When the band of the N-H stretch of NH2 bonded to Hf and Si (the higher in wavenumber of 2 such; one mode per cell) at the reacting site after the step N-H* + HfCl4 → N-HfCl3* + HCl on α-cristobalite SiO2(101) with 4.9 NH2 per nm² (1.6 nm² cell) is calculated with rev-vdW-DF2 (remark: one of several forms of this termination; the product may have lower forms), the average bond length for the stretching mode is 1.026 angstrom.